DFT results

At the rVV10 level, Al$_2$B$_2$P$_3$N (P-6m2, #187) (remark: doubtful: the cell and its end members may not have kept one structure) shows a mixing enthalpy with respect to P-6m2 AlBN$_2$ and P-6m2 AlBP$_2$ of 6.561 meV atom⁻¹.